DFT results

tetragonal TlLuBi<sub>2</sub>O<sub>4</sub>I<sub>2</sub> [No. 123] / r2SCAN+rVV10 / volume 21.1 Å³ per atom
orthorhombic CsRuCu<sub>3</sub>As<sub>2</sub> [No. 62] / r2SCAN+rVV10 / volume 19.6 Å³ per atom
monoclinic Li<sub>3</sub>MnSn<sub>2</sub>O<sub>7</sub> [No. 15] / r2SCAN+U / largest atomic moment 3.36 μB / magnetisation 0.00 T / lead of parallel spins over the best other order -5 meV per magnetic atom
Ni2AlSi [Pmc21] / r2SCAN / net moment 0.00 μB per atom
orthorhombic VRh<sub>3</sub>Ge<sub>2</sub> [No. 31] / r2SCAN / bulk modulus 181 GPa
monoclinic Li<sub>2</sub>Mn<sub>3</sub>Fe<sub>2</sub>O<sub>10</sub> [No. 8], element: Li / r2SCAN+U / mean binding energy of the Li 4.43 eV per atom / mean voltage for removing all the Li 4.43 V / swelling with the Li, against the emptied crystal 7.4 % / energy above rivals with all the Li removed 113 meV per atom / mean voltage of taking out all its Li 4.43 V
tetragonal Na<sub>3</sub>Ru<sub>2</sub>P<sub>2</sub> [No. 139] / r2SCAN / bulk modulus 33 GPa
rhombohedral AgTaWO<sub>6</sub> [No. 146] / r2SCAN / volume 12.9 Å³ per atom
monoclinic CuTe<sub>2</sub>Cl [No. 4] / r2SCAN+rVV10 / net moment 0.00 μB per atom
WPN3 [C2/c] / r2SCAN / energy of formation -0.51 eV per atom
tetragonal Li<sub>2</sub>MoCl<sub>4</sub> [No. 124] / r2SCAN+U+rVV10 / density 2.62 g/cm³
cubic NaMn<sub>3</sub>N<sub>4</sub> [No. 221] / r2SCAN / energy of formation -0.12 eV per atom
monoclinic MnCr<sub>2</sub>S<sub>4</sub> [No. 12] / r2SCAN+rVV10 / net moment 0.00 μB per atom [experiment: MnCr2S4 (spinel, Fd-3m): saturation moment per atom 0.171 μB (canted Yafet-Kittel spin structure)]
tetragonal BaCdSiS<sub>4</sub> [No. 82] / r2SCAN / volume 26.1 Å³ per atom
rhombohedral CsAcPo<sub>2</sub> [No. 160] / HSEsol / volume 47.5 Å³ per atom
RbGdF4 [P4/mmm] / HSE06 / calculated band gap 8.18 eV